Relaxed structures from a DFT study of the reaction ScCp2Cl* + H* → ScCp2* + HCl* on Al/Sc-terminated Al3Sc(111) precovered with 10.3 H per nm²

They can include metastable forms and reference structures, such as a clean host or a free molecule. Learned potentials proposed many of the starting structures, and made any amorphous part.

A slab (Al84H21Sc28), relaxed in rev-vdW-DF2 with the first 56 atoms held:
133
Lattice="15.3199 0 0 -7.66 13.2674 0 0 0 27.5" pbc="T T F"
Sc 0 0 6
Al 7.66 0 6
Al 2.736 0.948 6
Al 10.396 0.948 6
Sc 5.471 1.895 6
Al 13.131 1.895 6
Al 0.547 2.843 6
Al 8.207 2.843 6
Al 3.283 3.791 6
Sc 10.943 3.791 6
Al -1.641 4.738 6
Al 6.019 4.738 6
Sc 1.094 5.686 6
Al 8.754 5.686 6
Al -3.83 6.634 6
Al 3.83 6.634 6
Al -1.094 7.581 6
Sc 6.566 7.581 6
Al 1.641 8.529 6
Al 9.301 8.529 6
Sc -3.283 9.477 6
Al 4.377 9.477 6
Al -0.547 10.424 6
Al 7.113 10.424 6
Al -5.471 11.372 6
Sc 2.189 11.372 6
Al -2.736 12.32 6
Al 4.924 12.32 6
Al 6.019 0.316 8.364
Al 13.678 0.316 8.364
Al 1.094 1.264 8.364
Sc 8.754 1.264 8.364
Al 3.83 2.211 8.364
Al 11.49 2.211 8.364
Sc -1.094 3.159 8.364
Al 6.566 3.159 8.364
Al 1.641 4.107 8.364
Al 9.301 4.107 8.364
Sc 4.377 5.054 8.364
Al 12.037 5.054 8.364
Al -0.547 6.002 8.364
Al 7.113 6.002 8.364
Al 2.189 6.95 8.364
Sc 9.848 6.95 8.364
Al -2.736 7.897 8.364
Al 4.924 7.897 8.364
Sc 0 8.845 8.364
Al 7.66 8.845 8.364
Al -4.924 9.793 8.364
Al 2.736 9.793 8.364
Al -2.189 10.74 8.364
Sc 5.471 10.74 8.364
Al 0.547 11.688 8.364
Al 8.207 11.688 8.364
Sc -4.377 12.636 8.364
Al 3.283 12.636 8.364
Sc 12.045 0.636 10.746
Al 4.402 0.659 10.727
Al -0.539 1.567 10.749
Al 9.865 2.552 10.739
Al 12.574 3.478 10.739
Al -0.002 4.411 10.746
Al 2.718 5.373 10.721
Al 10.41 5.363 10.73
Sc -2.187 6.314 10.745
Al 0.537 7.256 10.726
Al 8.205 7.268 10.744
Al -4.349 8.223 10.699
Sc 3.24 8.223 10.678
Al 1.091 10.126 10.728
Al 3.796 11.066 10.722
Sc -1.079 12.011 10.701
Al 6.583 12.018 10.749
Al 1.652 12.942 10.732
Al -6.04 12.952 10.75
Al 7.103 1.603 10.754
Sc 2.197 2.53 10.756
Al 4.907 3.475 10.768
Sc 7.643 4.44 10.753
Al 5.461 6.334 10.782
Al -1.648 9.149 10.776
Al 6.009 9.144 10.785
Sc 8.748 10.096 10.791
Al -3.827 11.043 10.767
Al 8.805 5.633 13.036
Al 3.77 6.64 13.03
Al 9.359 8.469 13.041
Al 4.312 9.471 13.023
Al -2.701 12.341 13.042
Al 7.69 0.012 13.086
Al 10.366 0.956 13.134
Sc 5.484 1.889 13.141
Al 13.19 1.949 13.118
Al 8.238 2.803 13.132
Sc 1.077 5.681 13.108
Al 11.435 6.669 13.11
Al 1.563 8.53 13.094
Al -0.547 10.404 13.077
Sc 2.177 11.382 13.126
Al 4.946 12.261 13.123
Sc 0.006 0.011 13.161
Al 2.793 0.856 13.15
Al 0.616 2.824 13.161
Al 3.312 3.837 13.184
Sc 10.969 3.784 13.156
Al 5.964 4.722 13.158
Al -1.67 4.793 13.168
Al -1.081 7.576 13.189
Sc 6.575 7.563 13.233
Sc -3.298 9.496 13.166
Al 7.063 10.441 13.191
Al -5.442 11.402 13.202
H 8.393 7.169 14.043
H 6.128 0.19 14.14
H 13.528 0.35 14.145
H -0.06 4.295 14.088
H 2.261 7.067 14.098
H 4.71 7.939 14.075
H 2.723 9.636 14.117
H -2.08 10.881 14.112
H 0.397 11.676 14.137
H 3.387 12.732 14.148
H 1.22 1.341 14.186
H 11.511 2.048 14.157
H 3.705 2.111 14.163
H 6.756 3.154 14.166
H 9.207 4.155 14.175
H 12.069 5.21 14.186
H -2.643 7.812 14.177
H 8.258 11.597 14.181
H 6.315 5.862 14.39
H 6.971 9.232 14.399
H -4.686 10.401 14.389
